When SbGaO₂Se (P4mm) is calculated with DFT-r2SCAN, the V/N is 16.5 A^3/atom.

When CuCPS (R3m) (R3m chemical order, 55% hetero-pairs) is calculated with PET-OMat-S (machine-learned potential) (remark: doubtful: it relaxed to a cell whose proportions differ from the given one's by over 8%), the V/N is 21.8 A^3/atom.

When Ag₃Cu₃P₂S₈ (P1) is calculated with DFT-HSE06, the V/N is 19.5 A^3/atom.

We ran GFN1-xTB (tight binding) on Ge₃Si₄C₃ (Cm) ((100) in-plane biaxial strain of +0.5%) and found that its V/N is 15.6 A^3/atom.

When GaB₄AsSb₄ (Cm) ((001) in-plane biaxial strain of -3.6%) is calculated with PET-OMAD-S (machine-learned potential), the V/N is 17.7 A^3/atom.

When AlB2-type niobium diboride (P6/mmm) is calculated with DFT (LDA), the V/N is 8.9 A^3/atom.

When TiTaFeCo (F4̄3m) ((001) in-plane biaxial strain of -3%) is calculated with DFT-r2SCAN (remark: doubtful), the V/N is 13.4 A^3/atom.

When Cu₂MnGaSe₄ (I4̄2m) is calculated with DFT-PBEsol, the V/N is 21.3 A^3/atom.